Calculated properties

AuCaGa3 (space group I4mm), 197Au Mössbauer spectroscopy by r²SCAN -> Au Mössbauer ΔE_Q -1.87 mm/s, V_zz(Au) -17.6 ×10²¹ V/m², EFG asymmetry parameter η at the Au site 0.00
CuNiTi6 (space group I4/mmm) by r²SCAN -> average spin moment per Ni atom including induced moments 1.12 μB